DFT results

r2SCAN gives Cs3FeO4 [#139] a ΔE_f of -1.39 eV/atom.

SevenNet-0 (machine-learned potential) gives CuLiMgSSnTe3 [#1] a compression modulus of 34 GPa.

PBEsol predicts that ScSiO [R-3m] has a mean atomic volume of 14.4 Å³/atom.

SevenNet-l3i5 (machine-learned potential) predicts that O7Ti2Tl2 [#12] has a ΔE_f of -1.93 eV/atom.

r2SCAN predicts that HfSi2Zr [#123] (ε_[100] = +1%, uniaxial) has a calculated electronic band gap of 0.00 eV.

HSEsol predicts that FeSn2TaO8 [Immm] (remark: not the ground state) has a maximum local spin moment of 4.176 μB.

GW (G0W0 from r2SCAN) predicts that AlAsIn2P2 [#8] has a calculated minimum direct band gap of 1.780 eV.

PBEsol predicts that cubic perovskite LaO3Ti has a lowest optical-branch frequency at the BZ center (negative for an imaginary mode) of 73.00 cm^-1.